GGA-PBEsol gives a neutral missing vanadium atom (6-fold site) in MgV4O10 in P-1, triclinic (30-site supercell, all Δμ = 0 relative to the elemental phases) a formation energy E_f of 7.1 eV.

r²SCAN predicts that a neutral W-on-Ti antisite in TiTa2W5 in I4/mmm (32-atom cell, from the pure elements) has a formation energy E_f of -0.4 eV.

r2SCAN+SOC gives a neutral Ir-on-Zn antisite in Ir2ZnGa in P4/mmm (32-atom cell, from the pure elements) (remark: doubtful) a formation energy E_f of 1.9 eV.

PET-OMat-S (machine-learned potential) predicts that a neutral Cu vacancy in Ag2CuAl in P2/m (32-atom cell, from the pure elements) has a formation energy E_f of 0.6 eV.

BEEF-vdW predicts that a neutral iridium antisite on the indium site in IrZnIn2 in P63/mmc, hexagonal (32-site supercell, all Δμ = 0 relative to the elemental phases) (remark: doubtful: it includes the strain energy of another functional's geometry) has a formation energy E_f of -0.1 eV.

GGA-PBEsol predicts that a neutral missing lanthanum atom in La2Co2Si in R-3m, rhombohedral (35-site supercell, all Δμ = 0 relative to the elemental phases) has a formation energy E_f of 2.4 eV.

LDA gives a neutral missing silver atom in Rb2AgBr3 in Pnma, orthorhombic (48-site supercell, all Δμ = 0 relative to the elemental phases) (remark: doubtful: it includes the strain energy of another functional's geometry) a formation energy E_f of 1.3 eV.

HSE gives a neutral La-on-Ca antisite in CaMgLa2 in P4mm (32-atom cell, from the pure elements) (remark: doubtful: it includes the strain energy of another functional's geometry) a formation energy E_f of -0.2 eV.